Task: estimate the DFT-r2SCAN result for TiSi2/Si(111), with segregated Pt.
Answer: interfacial energy per unit area (γ_int) 0.83 J m-2

Task: estimate the DFT-r2SCAN result for K/InGaAs2(001).
Answer: interfacial energy per unit area (γ_int) -0.42 J m-2

Task: estimate the DFT-r2SCAN result for ScIr/H-terminated diamond(110).
Answer: interfacial energy per unit area (γ_int) 0.98 J m-2

Task: estimate the DFT-r2SCAN result for Dy/InAlP2(110).
Answer: interfacial energy per unit area (γ_int) -3.82 J m-2